Simulation summary

With r2SCAN, we obtain for cubic ZrLi3NaSe4 in P-43m an electron effective mass of 1.11 m₀. Calculations on cubic ZnNi3 in Pm-3m (in the unit cell of Ni3Al) with PBEsol+DMFT yield a largest long-lived d-shell local moment in the paramagnetic state of 0.224 μ_B, a largest unscreened (instantaneous) d-shell local moment of 0.990 μ_B and a m*/m_band of 1.963. With HSE06, we obtain for trigonal Ta2CO in P3m1 a formation energy per atom of -0.9 eV atom⁻¹. With HSE06, we obtain for tetragonal AlIn3Ca in I4mm (pressurized to 2 GPa) an average DOS within approximately ±0.2 eV of the Fermi level of 0.211 states/eV per atom. With HSE03, we obtain for tetragonal WTi4 in I4/m an average DOS within approximately ±0.2 eV of the Fermi level of 1.258 states/eV per atom. Calculations on rhombohedral WNb2C2 in R3m with PBEsol yield an average DOS within approximately ±0.2 eV of the Fermi level of 0.509 states/eV per atom, a G_VRH of 151.8 GPa, an E_Hill of 388.4 GPa, an elastic stiffness c11 of 506.9 GPa, an elastic stiffness c12 of 148.3 GPa and an elastic stiffness c13 of 210.8 GPa. With PET-OMAD-S (machine-learned potential), we obtain for CsCl-type LiHg in Pm-3m a G_VRH of 16.74 GPa, an E_Hill of 43.76 GPa, an elastic stiffness c11 of 45.55 GPa, an elastic stiffness c12 of 33.97 GPa, an elastic stiffness c44 of 32.85 GPa and a polycrystalline Poisson's ratio ν (Hill average) of 0.307. Calculations on orthorhombic InSc2N3 in Immm (+2% [100] uniaxial strain) with GLLB-SC yield a theoretical Eg^dir of 3.261 eV.